Calculated properties

ZrEuS3 (Pnma) by PBEsol+U (remark: without LO-TO splitting) => highest optical phonon frequency at Γ 407 1/cm